Calculated properties

According to PBEsol with a finer k-mesh on r2SCAN+rVV10 geometries, a t-phase (P42/nmc) HfO2(100) capacitor with shorted top and bottom Ir(110) electrodes (8 cation planes, film clamped to the polar phase's lattice, pseudocubic indices, fourfold axis in-plane along the polar phase's long axis, fcc Ir strained to the film, abrupt single-domain model) (remark: not checked against measurements) has a total energy referenced to the corresponding polar-phase capacitor of 68 meV per formula unit.